Computed values

Pb2Ti2P3Cl3 [P-6m2], at 0.5 GPa by vdW-DF-C09 → electronic density of states near the Fermi level (within about 0.2 eV) 0.390 states/eV per atom
Cu2O (copper(I) oxide) [#224] by DFT-PBE (remark: without LO-TO splitting) → highest-frequency Γ mode without LO–TO splitting 615 cm-1 [experiment: highest zone-centre phonon = 79 meV, or 637 cm⁻¹ (Γ4- (Γ15-) mode)]
PbCdCs2Br6 [#123], +3% biaxial strain parallel to (100), zero out-of-plane strain by DFT (LDA) → strain-induced change in total energy 13.93 meV per atom, mean biaxial stress (tension positive) 1.920 GPa
TaVLaO6 [#149] by DFT-PBE → V/N 13.6 Å^3/atom